{"compound": "gaseous RhCp(CO)(thf)", "system": "name: carbonyl(cyclopentadienyl)(tetrahydrofuran)rhodium", "method": "ωB97X-D3(BJ)", "net atomic charge of rhodium in the Hirshfeld scheme [e]": 0.17, "cyclopentadienyl Hirshfeld charge q(Cp) [e]": -0.18, "total Hirshfeld charge of the carbon monoxide ligand [e]": -0.18, "net Hirshfeld charge of the tetrahydrofuran ligand [e]": 0.19}